[r²SCAN+D4] HfZrSeS5 [Pm]: lattice thermal conductivity in r2SCAN with dispersion forces at 300 K in the best direction = 17.2 W/(m K)
[HSE06] Ca2OS [Pmmn]: magnetic moment = 0.00 μB/atom
[Meep, on r²SCAN+rVV10] Mo2 O6 V1 [P4_2/mnm], gap: HSE06, wavelength: 365, period: 100, width: 30, height: 150: wire-grid extinction ratio at 365 nm = 18.9 dB, wire-grid transmittance at 365 nm = 71 %
[r²SCAN+rVV10] La7 O2 Pb3 [Cmmm]: density = 8.36 g/cm³, energy above competing phases = 52 meV/atom, cohesive energy = 5.22 eV/atom, states at Fermi level = 0.70 per eV per atom
[r²SCAN] Be2 P4 Si1 Sn1 [I-4], (123) slab (remark: may be polar): surface energy = 1.18 J/m2
[r²SCAN] Au1 Ga1 Zn1 [F-43m]: volume = 18.4 Å³/atom
[HSE06] murdochite-type Ni6MnO8 (remark: without scattering by spins): lattice thermal conductivity along a at 300 K by the Boltzmann equation in HSE06 = 14.75 W/(m K), lattice thermal conductivity along b at 300 K by the Boltzmann equation in HSE06 = 14.75 W/(m K), lattice thermal conductivity along c at 300 K by the Boltzmann equation in HSE06 = 14.75 W/(m K), mean lattice thermal conductivity with one isotope of each element at 300 K by the Boltzmann equation in HSE06 = 15.00 W/(m K), lattice thermal conductivity in its best direction at 300 K by the Boltzmann equation in HSE06 = 14.75 W/(m K)
[HSE06] Al2 Ga4 O9 [C2/m]: volume = 10.1 Å³/atom
[r²SCAN] In1 Ir1 Sc2 [Fm-3m]: volume = 19.1 Å³/atom
[r²SCAN] Ca1 Li8 Zn4 [I4/mmm]: shear modulus = 14 GPa, Young's modulus = 36 GPa
[Boltzmann equation in r²SCAN+rVV10] Br2 Ca2 S1 [P-3m1]: share of the lattice thermal conductivity that is tunnelling between modes at 300 K by the Boltzmann equation in r2SCAN = 2.60 %, ratio of the best direction's lattice thermal conductivity to the worst's at 300 K by the Boltzmann equation in r2SCAN = 6.43, lattice thermal conductivity in its worst direction at 300 K by the Boltzmann equation in r2SCAN = 0.94 W/(m K), mean width of the phonons, as a share of their frequency, at 300 K by the Boltzmann equation in r2SCAN = 1.67 %, mean lattice thermal conductivity in r2SCAN with dispersion forces at 300 K = 4.34 W/(m K)
[HSE06+D3] As1 Bi1 Te3 [R3m]: volume = 29.0 Å³/atom
[r²SCAN+U] Ca1 Co2 Mn2 O8 [Imm2]: free path beyond which half of the heat is carried at 300 K by the Boltzmann equation in r2SCAN+U = 46.2 nm, share of the heat-carrying phonons' scattering that is by four-phonon collisions at 300 K by the Boltzmann equation in r2SCAN+U = 3.0 %
[r²SCAN] Sc3Ti2N4 [C2/m]: phonon-limited resistivity at 300 K along the best direction in r2SCAN, with any correction for spin-orbit coupling = 32.45 μΩ cm
[r²SCAN] Sc4Ni3Ga [Im-3m]: volume = 16.4 Å³/atom
[Boltzmann equation in r²SCAN, with Cs's mass set to 39.1] CsY(SeO3)2 [Pa-3], temperature: 300, mass of: Cs, mass: 39.1: share of the lattice thermal conductivity that is tunnelling between modes at 300 K by the Boltzmann equation in r2SCAN, with one element's mass changed = 30.02 %, share of the heat-carrying phonons' scattering that is by four-phonon collisions at 300 K by the Boltzmann equation in r2SCAN, with one element's mass changed = 16.6 %, free path beyond which half of the heat is carried at 300 K by the Boltzmann equation in r2SCAN, with one element's mass changed = 13.2 nm, lattice thermal conductivity along a at 300 K by the Boltzmann equation in r2SCAN, with one element's mass changed = 1.01 W/(m K), lattice thermal conductivity along b at 300 K by the Boltzmann equation in r2SCAN, with one element's mass changed = 1.01 W/(m K), lattice thermal conductivity along c at 300 K by the Boltzmann equation in r2SCAN, with one element's mass changed = 1.01 W/(m K)